First-principles data

crystal; symmetry; system; functional; γ_surf [J/m^2]
V2B3(001) surface; Cmcm, No. 63; 6.0 Å film; DFT-PBE; 3.68
MnP-type nickel germanide(100) surface; -; 13.5 Å film; DFT-PBE; 1.71
TlBiS2 (thallium bismuth sulfide); R-3m, No. 166; (11-20) surface plane, 8.3 Å film; MACE-MPA-0 (machine-learned potential); 0.24
InAlP2(100) surface; Pmn21, No. 31; 6.0 Å film; PET-OMAD-S+D3(BJ) (machine-learned potential); 1.05